Calculated properties

r²SCAN on HSE06 geometries predicts that a pair made of a vacancy on the Ga sublattice and Fe on the Ga site in gallium nitride (charge -2, spin 3, about C1 symmetry, nucleus: Ga with 4 N at 1.92 to 1.96 Å, 5.54 Å from the atom with the most spin) (remark: the isotropic part lacks core polarization; in a test radical the isotropic part was over 25% off the all-electron value) has an A_iso(⁶⁹Ga) of -17.3 MHz and a Ga-69 dipolar hyperfine constant A_dip (A∥ = A_iso + 2A_dip) of -0.10 MHz.